First-principles data

When RbK2AuO (P4/mmm) is calculated with DFT (PBEsol) (remark: doubtful: the gap is so narrow that the bands may be inverted), the direction-averaged hole mass m_h (harmonic mean) is 1.486 m_0.

We ran DFT (PBE) on tetragonal TlInSe2 (I4/mcm) and found that its direction-averaged hole mass m_h (harmonic mean) is 0.552 m_0.

We ran r2SCAN meta-GGA on MgCd4HgS6 (Cm) and found that its direction-averaged hole mass m_h (harmonic mean) is 0.447 m_0.

We ran rVV10 on PbGeF4 (P21) (remark: doubtful) and found that its direction-averaged hole mass m_h (harmonic mean) is 3.274 m_0.

When La3YAl4O12 (Im-3m) is calculated with DFT (PBEsol) (remark: doubtful), the direction-averaged hole mass m_h (harmonic mean) is 0.842 m_0.

We ran PBE+D3(BJ) on a 2D sheet of WSSe (R3m) (2-layer-thick film) and found that its direction-averaged hole mass m_h (harmonic mean) is 1.156 m_0.

We ran DFT (PBE) on AlGa2Nb3N8 (Pm) (remark: doubtful) and found that its direction-averaged hole mass m_h (harmonic mean) is 1.514 m_0.

When ScGaIn2O6 (R3) is calculated with DFT-LDA (remark: doubtful), the direction-averaged hole mass m_h (harmonic mean) is 1.928 m_0.

We ran PBE+D3(BJ) on a 2D sheet of InGaSSe (R3m) (1L nanosheet) and found that its direction-averaged hole mass m_h (harmonic mean) is 0.289 m_0.

When SnSi3O8 (C2/m) is calculated with mBJ, the direction-averaged hole mass m_h (harmonic mean) is 1.583 m_0.

We ran r2SCAN meta-GGA on a sheet of HfTiS4 (P2/m) (2 layers) and found that its direction-averaged hole mass m_h (harmonic mean) is 0.223 m_0.

When β-InSe (P63/mmc) is calculated with PBE+D3(BJ), the direction-averaged hole mass m_h (harmonic mean) is 0.122 m_0. In the lab, InSe (γ, R3m) shows a hole mass of 0.17 m_e (along c, photoluminescence).

When RbCdBr3 (Pm-3m) is calculated with DFT (PBEsol) (remark: doubtful), the direction-averaged hole mass m_h (harmonic mean) is 0.464 m_0.

When Li2NbBiO6 (R-3) is calculated with vdW-DF-cx, the direction-averaged hole mass m_h (harmonic mean) is 2.226 m_0.

When a sheet of SnPtS2Se2 (Pm) (3 layers) is calculated with PBE+D3(BJ), the direction-averaged hole mass m_h (harmonic mean) is 0.545 m_0.

We ran r2SCAN meta-GGA on Li4Al3GaO8 (P1) and found that its direction-averaged hole mass m_h (harmonic mean) is 3.564 m_0 and its mixing enthalpy with respect to Pna21 LiGaO2 and Pna21 LiAlO2 is 1.892 meV atom⁻¹.